DFT results

1. monoclinic Ba6Sb2AsI3 (C2/m): r²SCAN+rVV10 mean atomic volume 44 Å³ per atom
2. orthorhombic Ag4Te2SeS5 (Amm2): r²SCAN+rVV10 mean atomic volume 25 Å³ per atom
3. CsTlMoCl6 (P312): r²SCAN+U+rVV10 mean atomic volume 35 Å³ per atom
4. monoclinic Sr2CeNpP4 (P2/m): r²SCAN+rVV10 mean atomic volume 26 Å³ per atom